First-principles data

compound; symmetry; system; method; remark; shortest Ca-F distance (among the unstrained crystal's neighbours, at the highest stress) [Å]; longest Ca-F distance (among the unstrained crystal's neighbours, at the highest stress) [Å]; shortest F-F distance (among the unstrained crystal's neighbours, at the highest stress) [Å]; longest F-F distance (among the unstrained crystal's neighbours, at the highest stress) [Å]
CaF2; Fm-3m; fluorite-type structure, in shear on (001) along [100], other stresses relaxed; r2SCAN; past the first instability in r2SCAN; 2.21; 2.74; 2.62; 3.11